DFT results

monoclinic Na₂PuTe₃ (C2/m, #12) was studied in r²SCAN+rVV10, where its m*_DOS (electrons) equals 7.0 mₑ, its CB effective density of states at 300 K equals 4.7e+20 cm^-3, its energy of the next same-spin conduction band above the lowest conduction band equals 0.00 eV, its hole effective mass equals 4.2 mₑ, its hole DOS effective mass equals 6.1 mₑ and its N_v at 300 K equals 3.8e+20 cm^-3.

tetragonal Ca₅Bi₃F (I4/mcm, #140) was studied in r²SCAN+rVV10, where its principal EFG component V_zz at the F site equals 0.36 ×10²¹ V/m² and its F quadrupolar asymmetry parameter η_Q equals 0.00.

Within DFT-r2SCAN, monoclinic Na₆H₅Cl (C2/m, #12) is found to have an electron effective mass at 3° from the normal to the bc plane of 0.40 mₑ, an effective mass m_n* for electrons 3° away from the c axis of 0.87 mₑ and an electron effective mass m_e* along the b direction of 2.3 mₑ.

Within DFT-r2SCAN, tetragonal Cr₂CoRh (I4/mmm, #139) is found to have a (ρλ)_max (worst transport axis) of 11.3 ×10⁻¹⁶ Ω m².

Within r²SCAN+U, cubic Ba₂CoUO₆ (Fm3̄m, #225) is found to have an antiferromagnetic-to-paramagnetic transition temperature of 22 K, a MFA critical temperature T_c of 29 K, an asymptotic Curie temperature of 24 K and a total magnon bandwidth W_mag of 9.7 meV.

Within DFT-r2SCAN, tetragonal Ti₅Mo₄Zn (P4/mmm, #123) is found to have a Ti 3d contribution to N(E_F) in states per eV per Ti atom of 1.24, a Mo 4d contribution to N(E_F) in states per eV per Mo atom of 1.28 and a Zn 3d contribution to N(E_F) in states per eV per Zn atom of 0.026.

Within r²SCAN+U+rVV10, monoclinic FeGeF₄ (C2/c, #15) is found to have a principal EFG component V_zz at the Fe site of 15.0 ×10²¹ V/m², a Fe quadrupolar asymmetry parameter η_Q of 0.17, a principal EFG component V_zz at the Ge site of -10.9 ×10²¹ V/m², a Ge quadrupolar asymmetry parameter η_Q of 0.52, a Ge quadrupolar coupling constant C_Q (absolute value) of 51.4 MHz and a position of the highest-frequency peak in the germanium NQR spectrum of 8.38 MHz.

Within DFT-r2SCAN, monoclinic La₃Rh₂Ge₄ (C2/m, #12) is found to have an avg. Bader vol. (La) of 22.6 Å^3, an avg. Bader vol. (Rh) of 20.8 Å^3 and an avg. Bader vol. (Ge) of 22.9 Å^3.

Within DFT-r2SCAN, cubic ScRu₃C (Pm3̄m, #221) is found to have a CIE 1976 lightness of 75, an a* (CIELAB colour) of 0.00, a CIE b* of -7 and a C*_ab of 7.

Within DFT-r2SCAN, orthorhombic HfPdCu₂ (Pmmn, #59) is found to have a (ρλ)_max (worst transport axis) of 19.8 ×10⁻¹⁶ Ω m².

monoclinic Na₃LiZr₂S₆ (C2/m, #12) was studied in DFT-r2SCAN, where its b-axis hole mass m_h,b equals 0.64 mₑ, its m_h* along a equals 0.64 mₑ and its out-of-plane hole effective mass (⊥ ab) equals 5.6 mₑ.

Within DFT-r2SCAN, Hf3PN (Cmcm) is found to have a K_0 of 194 GPa.

hexagonal Pt₄Sb₃As (P6̄m2, #187) was studied in DFT-r2SCAN, where its avg. Bader vol. (Pt) equals 20.6 Å^3, its avg. Bader vol. (Sb) equals 20.1 Å^3 and its avg. Bader vol. (As) equals 18.6 Å^3.

orthorhombic RbTlSnS₃ (Cmcm, #63) was studied in DFT-HSE06, where its calculated E_g^dir equals 2.24 eV, its bandgap calculated with spin–orbit coupling (SOC) equals 2.05 eV and its calculated direct gap E_g,dir with spin-orbit coupling included equals 2.23 eV.

Within DFT-r2SCAN, monoclinic Cs₂Cu₂F₇ (C2/m, #12) is found to have a max. atomic-sphere spin moment m_s of 0.37 Bohr magnetons.

Within DFT-r2SCAN, orthorhombic Ta₃Co₅ (Cmcm, #63) is found to have a calculated bandgap of 0.00 eV.